DFT results

gold(III) chloride (AuCl₃) (P2₁/c) (at p = 1 GPa) was studied in GW (G0W0@PBEsol), where its theoretical minimum direct energy gap equals 2.769 eV.